DFT results

GGA-PBEsol run on YAsO3 in R3m finished: computed VBM–CBM gap = 4.2 eV
GGA-PBEsol run on Li3PSe4 in Pmn21, at 1.5 GPa finished: computed VBM–CBM gap = 1.8 eV
HSE06 hybrid DFT run on K3RbBeP2 in R3m finished: computed VBM–CBM gap = 1.8 eV
DD-RSH-CAM run on CsPbBr3 in R-3c finished: computed VBM–CBM gap = 3.3 eV
HSE12 run on Ag2Pd3Zn in P4/mmm (remark: doubtful: it relaxed to a cell whose proportions differ from the given one's by over 8%) finished: computed VBM–CBM gap = 0.0 eV
B1WC run on InGa2Sb3 in Imm2 finished: computed VBM–CBM gap = 0.4 eV
PBEsol+D3(BJ) run on Al3N2P in P3m1 finished: computed VBM–CBM gap = 0.0 eV
Hartree-Fock run on ThTeF2 in Pmmn, -2.4% uniaxial strain along [001] finished: computed VBM–CBM gap = 7.7 eV